{"formula": "otherwise clean Si(001)-2×1", "case": "reaction BH2* → BH* + H* (decomposition of an adsorbed fragment; the group's H moves to a surface Si atom that is three or more bonds from its site, and its B atom bonds to a surface Si atom that is two bonds from its site) at neighbouring atoms of two dimers in one row (Si-BH2 and Si-H), 2.36 nm² cell", "xc": "rev-vdW-DF2//r2SCAN+rVV10", "remark": "r2SCAN+rVV10 missed its lab check on barriers; a state with two lone dangling bonds may have a lower, spin-polarized form; the reference surface isn't in its lowest form; the surface rearranged as it relaxed", "activation barrier [eV]": 1.35, "reverse barrier [eV]": 1.96}
{"formula": "α-quartz SiO2(0001) with 9.7 geminal silanols per nm²", "case": "etch step (*O)2SiF2 + H2O(g) + H2O(g) → (*O)SiF2(OH) + *OH + H2O(g) (H2O breaking the Si-O back bond, with a second H2O as the proton's relay), 1.44 nm² cell", "xc": "HSE06-D3(BJ)//r2SCAN+rVV10 with a ωB97M-V cluster correction", "remark": "r2SCAN+rVV10 missed its lab check on barriers", "activation barrier (from the adsorbed state) [eV]": 1.54, "transition-state energy (relative to the separated reactants) [eV]": 0.38, "reverse barrier (from the adsorbed products) [eV]": 0.90}